Simulation summary

We ran r2SCAN meta-GGA on the (100) surface of YMn2B2 [I4/mmm] (5.1 Å film) (remark: doubtful) and found that its density of states within about 0.2 eV of the Fermi level is 0.695 states/eV per atom, its spin polarisation near the Fermi level is -27.76 % and its largest spin moment on one atom is 3.472 μB.
We ran N12 on IrRh2Ni2Al5(11-20) surface [R3m] (8.3 Å thick layer) and found that its density of states within about 0.2 eV of the Fermi level is 0.449 states/eV per atom.
We ran DFT-LDA on Fe7Co2(10-10) surface [P-3m1] (3.4 Å thick layer) and found that its density of states within about 0.2 eV of the Fermi level is 1.021 states/eV per atom, its spin polarisation near the Fermi level is -53.85 % and its largest spin moment on one atom is 2.784 μB.
When TaCo2B4(001) surface [Immm] (12.4 Å thick layer) is calculated with r²SCAN+rVV10, the density of states within about 0.2 eV of the Fermi level is 0.445 states/eV per atom.
We ran DFT-LDA on a free-standing 2D crystal of ZrSnSSe3 [Pmn21] (thickness 1 layer) and found that its density of states within about 0.2 eV of the Fermi level is 0.184 states/eV per atom.
We ran TM on TaCrB4(11-20) surface [P6/mmm] (9.2 Å thick layer) and found that its density of states within about 0.2 eV of the Fermi level is 0.455 states/eV per atom, its spin polarisation near the Fermi level is 23.03 % and its largest spin moment on one atom is 1.409 μB.
When HfZrRuCo(110) surface [F-43m] (9.0 Å thick layer) is calculated with EV93, the density of states within about 0.2 eV of the Fermi level is 0.641 states/eV per atom, the spin polarisation near the Fermi level is -8.78 % and the largest spin moment on one atom is 0.952 μB.
When the (10-10) surface of Sc6IrSb2 [P-62m] (13.2 Å film) is calculated with rMS-RPBEl, the density of states within about 0.2 eV of the Fermi level is 1.093 states/eV per atom.
When Ti2W2CN(100) surface [I-4m2] (6.3 Å thick layer) is calculated with vdW-DF, the density of states within about 0.2 eV of the Fermi level is 0.696 states/eV per atom.
We ran HSE06 hybrid DFT on SrMg5In2(010) surface [Immm] (8.7 Å thick layer) (remark: doubtful) and found that its density of states within about 0.2 eV of the Fermi level is 0.423 states/eV per atom.
When Zr3NO(0001) surface [R-3] (20.8 Å thick layer) is calculated with HSE06 hybrid DFT, the density of states within about 0.2 eV of the Fermi level is 0.371 states/eV per atom.
We ran r²SCAN+SOC on LaIr2PdAl4(10-10) surface [R-3m] (6.1 Å thick layer) and found that its density of states within about 0.2 eV of the Fermi level is 0.554 states/eV per atom.
When Zr2TiRh3(001) surface [Immm] (21.9 Å thick layer) is calculated with HSE06 hybrid DFT, the density of states within about 0.2 eV of the Fermi level is 0.357 states/eV per atom.
When Nb6Mo5Ru(001) surface [Immm] (6.8 Å thick layer) is calculated with rev-vdW-DF2, the density of states within about 0.2 eV of the Fermi level is 1.265 states/eV per atom.
When the (001) surface of Ag2In [Cmcm] (7.2 Å film) is calculated with r2SCAN meta-GGA (remark: doubtful), the density of states within about 0.2 eV of the Fermi level is 0.469 states/eV per atom.
When Al8Si(101) surface [I4/mmm] (7.2 Å thick layer) is calculated with r2SCAN meta-GGA (remark: doubtful), the density of states within about 0.2 eV of the Fermi level is 0.459 states/eV per atom.
We ran rev-vdW-DF2 on rock-salt tantalum carbide(001) surface (6.7 Å thick layer) and found that its density of states within about 0.2 eV of the Fermi level is 0.348 states/eV per atom.
We ran DFT (PBEsol) on YScCu [P4/nmm] and found that its density of states within about 0.2 eV of the Fermi level is 1.230 states/eV per atom, its shear modulus (Hill average) is 21.18 GPa, its Young's modulus (Hill average) is 57.49 GPa, its elastic constant C11 is 82.64 GPa, its elastic constant C12 is 57.91 GPa and its elastic constant C13 is 54.13 GPa.
When Zr4InC2S(11-20) surface [P-6m2] (8.4 Å thick layer) is calculated with HISS, the density of states within about 0.2 eV of the Fermi level is 0.467 states/eV per atom.
When Sc4HfPd5(101) surface [P4/mmm] (12.8 Å thick layer) is calculated with HSEsol, the density of states within about 0.2 eV of the Fermi level is 0.501 states/eV per atom.
We ran DFT (PBEsol) on La2Ni3(110) surface [Cmce] (6.6 Å thick layer) and found that its density of states within about 0.2 eV of the Fermi level is 0.654 states/eV per atom.
We ran DFT-LDA on BaPdP(11-20) surface [P-6m2] (10.4 Å thick layer) and found that its density of states within about 0.2 eV of the Fermi level is 0.821 states/eV per atom.
We ran DFT (PBEsol) on the (110) surface of PtNiCu3 [Imm2] (4.2 Å film) and found that its density of states within about 0.2 eV of the Fermi level is 1.062 states/eV per atom.
We ran HSE06 hybrid DFT on Mn3Cu4Ge2 [P-62m] and found that its density of states within about 0.2 eV of the Fermi level is 0.284 states/eV per atom, its spin polarisation near the Fermi level is -14.99 % and its largest spin moment on one atom is 4.058 μB.
When RuIr2Co [I4/mmm] is calculated with vdW-DF2, the density of states within about 0.2 eV of the Fermi level is 1.290 states/eV per atom and the mean Fermi velocity is 4.127 10⁵ m/s.
When the (110) surface of MgCo5Ga4 [P4/mmm] (8.1 Å film) is calculated with DFT (PBEsol), the density of states within about 0.2 eV of the Fermi level is 1.062 states/eV per atom and the spin polarisation near the Fermi level is -49.15 %.
We ran r2SCAN meta-GGA on HfTiFeIr(110) surface [F-43m] (4.4 Å thick layer) (remark: doubtful) and found that its density of states within about 0.2 eV of the Fermi level is 0.863 states/eV per atom, its spin polarisation near the Fermi level is -34.26 % and its largest spin moment on one atom is 2.078 μB.
When YNiZn3 [P21/m] is calculated with DFT-LDA, the density of states within about 0.2 eV of the Fermi level is 0.642 states/eV per atom.
We ran DFT (PBEsol) on the (0001) surface of Pd3AuSn2Sb6 [R-3] (11.3 Å film) and found that its density of states within about 0.2 eV of the Fermi level is 0.416 states/eV per atom.
When YTe2 [P4/nmm] is calculated with HSE12s, the density of states within about 0.2 eV of the Fermi level is 0.144 states/eV per atom.
When Zr2VSi2(100) surface [P4/mbm] (13.3 Å thick layer) is calculated with r2SCAN meta-GGA, the density of states within about 0.2 eV of the Fermi level is 0.518 states/eV per atom, the spin polarisation near the Fermi level is -51.33 % and the largest spin moment on one atom is 2.273 μB.
We ran rev-vdW-DF2 on a (100) film of Ti2RuSi2 (about 9 Å thick (on the ordered crystal's own axes), with Hf for the outermost Ti) and found that its density of states within about 0.2 eV of the Fermi level is 0.610 states/eV per atom.